DFT results

We ran B2GP-PLYP-D3(BJ)//ωB97X-D3(BJ) on the gas-phase dissociation SiMe2(tBu) → SiMe(tBu) + CH3 (remark: not checked against measurements) and found that its ΔE_diss(0 K) is 2.74 eV.

We ran PBE0-D3(BJ)//ωB97X-D3(BJ) on the ionizing collision of an electron with a free ClNO₂ molecule producing NO₂ + Cl⁺ + 2e (remark: not checked against measurements) and found that its thermodynamic threshold (T = 0 K) is 14.47 eV.

We ran CCSD(T)//ωB97X-D3(BJ) on the gas-phase dissociative electron attachment e⁻ + SnH3(OiPr) → SnH2(OiPr) + H⁻ (remark: not checked against measurements) and found that its thermodynamic threshold (T = 0 K) is 2.43 eV.

We ran PBEsol on HSE06 geometries on a substitutional zirconium impurity at the hafnium site (ZrHf) in monoclinic HfO₂ (No. 14) (charge -1, spin 1/2, about C1 symmetry, nucleus: Hf with 7 O at 2.07 to 2.25 Å, 3.32 Å from the atom with the most spin) and found that its spin-up minus spin-down electron count in the atom's Voronoi cell is 0.087 electrons.

When Ru(acac)3* on Ru(0001) with 15.7 Si* per nm² (1.59 nm² cell, acac: acetylacetonate) is calculated with optB88-vdW//rev-vdW-DF2 (remark: the same calculation in rev-vdW-DF2 missed its lab check on clean surfaces; the search may have missed a lower arrangement of the layer), the binding energy to the surface (negative if bound) is -1.24 eV.

We ran r2SCAN on P-doped 4H-SiC (P6₃mc, 1.56% of C sites substituted, 7.6×10²⁰ cm⁻³) (periodic array of neutral dopants, site beside 4 Si (hexagonal), at the undoped r2SCAN lattice, a competing form, moved to the site beside 4 Si (quasi-cubic), site symmetry 3m) (remark: not checked against measurements) and found that its E_rel vs. the preferred configuration of 3m site symmetry is 0.01 eV, its mean P nearest-neighbour bond length is 2.146 Å, its shortest P nearest-neighbor distance is 2.145 Å, its maximum P–ligand bond length is 2.148 Å and its P off-center displacement is 0.02 Å.

When interstitial N at the Lomer edge dislocation in Si (Fd-3m) (Burgers vector 1/2⟨110⟩, line along ⟨110⟩, glide plane (001), core structure: 5/7 ring, one defect per 15.4 Å of line) is calculated with HSE06 on r2SCAN geometries (remark: the same calculation in r2SCAN missed its lab check; the crystal between the cell's cores is strongly sheared), the defect–dislocation binding energy at midgap E_F, q = -1 at the core and q = 0 in the bulk, positive for attraction is 1.79 eV, the E_b to the dislocation (q = +1, E_b > 0 attractive) is 1.79 eV and the E_b to the dislocation (q = -1, E_b > 0 attractive) is 2.09 eV.

When an H atom (neighbours In at 1.86 Å (which has 5 O), In at 2.12 Å (5 O); nearest O at 2.46 and 2.62 Å) at interstitial H (charge -1; as H on metal; nearest metals In at 1.9 Å, In at 2.1 Å, In at 2.9 Å, In at 3.2 Å and In at 3.7 Å) in a-InGaZnO (In:Ga:Zn = 3:1:1) is calculated with r2SCAN (remark: such values missed their lab check, which had only other elements; a learned potential made the glass; usually not the lowest form at this charge; includes a lasting rearrangement of the glass), the ²H NMR quadrupolar coupling parameter C_Q is 0.033 MHz and the η (EFG) is 0.66.

When S adatom on a freestanding 1T-phase SnS₂ monolayer is calculated with r2SCAN+rVV10 (remark: not checked against measurements), the ΔH_f for q = 0 with α-S as the reservoir is 0.95 eV, the energy of formation when neutral, tin-rich environment is 1.64 eV and the energy of formation when neutral, sulfur-rich environment is 0.95 eV.

When V_O defect in the interface region of a-HfO₂ on a-Al₂O₃ (3.0 Å into the amorphous HfO2 from interface 2, at a site bonded to 2 Hf, Fermi level at the VBM of amorphous HfO2, against O2 molecules) is calculated with HISS (remark: one site in one model; not checked against measurements), the E_f (q = +1) is 2.20 eV and the E_f (q = 0) is 7.02 eV.

We ran HSE06 on H interstitial near the amorphous SiO₂/amorphous InGaZnO₄ interface (0.9 Å into the amorphous InGaZnO4 from interface 1, bonded to 1 O at charge +1, bonded to 2 Ga at charge -1) (remark: one site in one model; a metastable level; the glass itself may hold the carrier; this method missed its lab check) and found that its thermodynamic transition level ε(0/-1) relative to the valence band maximum of amorphous InGaZnO₄ is 1.68 eV, its (0/-1) charge transition level below the CBM of amorphous InGaZnO₄ is 0.95 eV, its thermodynamic transition level ε(0/-1) relative to the valence band maximum of amorphous SiO₂ is 2.05 eV and its (0/-1) charge transition level below the CBM of amorphous SiO₂ is 5.42 eV.

We ran PBEsol on wurtzite AlN co-doped with Mg (4.17% of cation sites) and Ta (2.08% of cation sites) (stress-free, one quasi-random Al45Mg2TaN48 cell) (remark: the same calculation in r2SCAN+rVV10 missed its lab check) and found that its high-frequency relative permittivity ε_∞ perpendicular to c is 4.66 and its optical dielectric constant along the c-axis is 4.93.